Calculated properties

Crystal	Symmetry	Case	Method	Remark	Result
orthorhombic BaZrTe₃	No. 62	-	r2SCAN	-	formation enthalpy -1.48 eV per atom
B2 ScZn	-	-	r²SCAN, for the best-conducting or the mean polarisation	above a zero of ε1 at 0.98 eV that is too damped to count	lowest plasmon energy for the most conductive or the average polarisation 13.42 eV
tetragonal BiGa₂S₄	No. 126	-	HSEsol	without LO-TO splitting	ω_max(Γ) 411 1/cm
Fe3Co2	I4/mmm	-	r2SCAN	-	mass density 8.24 g/cm^3; energy above the lowest-energy combination of other phases 3 meV atom⁻¹; cohesive energy of the solid 4.88 eV per atom; N(EF) 0.34 per eV per atom
orthorhombic Nb₈Fe	No. 69	(133) face, non-spin-polarized	r2SCAN	-	surface energy 2.29 J/m^2
K2CdSnO4	C2	-	r²SCAN+rVV10	-	modulus of rigidity 19 GPa; elastic modulus (E) 49 GPa
monoclinic CuGa₃As₂Te₂	No. 5	(101) face	r2SCAN	-	surface energy 0.47 J/m^2
Ca2LaAuF8	I4/mmm	-	HSE06	-	theoretical minimum direct band gap 3.91 eV
YPd2O4	I41/a	-	r2SCAN	-	mass density 7.35 g/cm^3; energy above the lowest-energy combination of other phases -20 meV atom⁻¹; cohesive energy of the solid 5.19 eV per atom; N(EF) 0.34 per eV per atom
orthorhombic Sn₇GeO₁₆	No. 71	-	HSE06	-	formation enthalpy -1.67 eV per atom
hexagonal Sc₃AlN₂	No. 194	-	linear response in r²SCAN	-	electron-phonon coupling constant λ 0.48
cubic Mg₂TiO₄	No. 227	temperature: 300, mass of: Mg, mass: 50.9	Boltzmann equation in PET-OMat, on a structure that the potential relaxed and DFT didn't, with Mg's mass set to 50.9	-	mean phonon thermal conductivity at room temperature from ML-potential Boltzmann transport with mass substitution on one element 16.66 W/m-K; phonon thermal conductivity κph in the best heat-conducting direction at room temperature with the mass of one atomic species altered (Boltzmann transport, machine learning interatomic potential) 16.66 W/m-K; lowest directional κL at room temperature from the phonon Boltzmann transport equation using a machine-learning interatomic potential, with one element's mass modified 16.66 W/m-K; ratio of κph along the most conductive direction to that along the least conductive at room temperature with one element assigned a different mass (Boltzmann transport, ML force field) 1.00; average κL at room temperature without isotope scattering (MLIP, BTE, one element's mass altered) 17.03 W/m-K; average phonon linewidth-to-frequency ratio at room temperature from the Boltzmann transport equation using a machine-learned potential with the mass of one element altered 1.55 %
rhombohedral Y₆VO₁₂	No. 148	-	r2SCAN	-	V/N 13.2 A^3/atom
monoclinic In₂Ga₄O₉	No. 12	(100) face	r2SCAN	-	surface energy 0.57 J/m^2
Hg3SbBr2Cl	Pm	-	HSE06	-	theoretical minimum direct band gap 1.16 eV
åkermanite-type Sr₂CoSi₂O₇	-	-	HSE06, on the structure from r²SCAN+U	-	electronic dielectric constant 2.80
Gd2HfO5	Cmcm	-	r2SCAN	-	magnetic moment 0.00 μB per atom
tetragonal MnRhGe₄	No. 140	(211) face	r2SCAN	-	electron work function 4.59 eV
orthorhombic HfTiIr	No. 74	(121) face	r2SCAN	-	surface energy 2.42 J/m^2
EuGe2-type SrGe₂	-	(101̄1) face	r²SCAN+rVV10	-	surface energy 0.83 J/m^2
monoclinic CrFe₂As₆	No. 10	-	r2SCAN	-	theoretical band-gap energy 0.00 eV
Ag3TeSe4	Cmmm	-	PBEsol	-	bulk modulus 73 GPa
SrCa3Sn4O12	Pm	-	r²SCAN+rVV10	-	bulk modulus 169 GPa
IOF3	P212121	-	HSE06+D3	-	theoretical minimum direct band gap 5.05 eV; mass density 4.19 g/cm^3; energy above the lowest-energy combination of other phases 4 meV atom⁻¹
TmMoO4Cl	C2/m	-	HSE06	4f levels left out	theoretical minimum direct band gap 4.11 eV
rhombohedral NaZr₃N₄	No. 166	-	r2SCAN	-	formation enthalpy -1.67 eV per atom
L10 FePt	-	-	r2SCAN	-	Ep,mid/Ep,max of the three principal plasma energies 1; solar absorption efficiency of a flat surface 38 %; T_vis (daylight, 10 nm thick film) 15 %; plasmonic figure of merit −ε′/ε″ at 300 nm 0.39; reflectance R at λ = 300 nm 52 %; ΔR between polarizations at 300 nm 0 points
tetragonal Y₄SiS₃	No. 139	-	r2SCAN	-	V/N 22.2 A^3/atom
orthorhombic LaTiTaO₆	No. 33	(310) face	r2SCAN	-	surface energy 1.08 J/m^2
trigonal K₂Mg₂Si₂O₇	No. 162	(101̄1) face	r2SCAN	-	surface energy 0.85 J/m^2
hexagonal Al(IO₃)₃	No. 173	-	r2SCAN	-	hydrostatic piezoelectric coefficient dh 32.13 pC/N; maximum shear piezoelectric coefficient 35.0 pC/N; k²_max (thickness-shear mode) 31.5 %
tetragonal MgCd₂ZnTe₄	No. 82	-	r²SCAN+rVV10	-	theoretical band-gap energy 1.75 eV